Computed values

Compound	Space group	Method	Result
Ni4AuAgSn4	Pm	DFT (LDA)	mean bond length between the Ni site and its 11 nearest neighbours 2.671 Å
TaCdSe2	P-6m2	DFT-PBE	E_f -0.58 eV atom⁻¹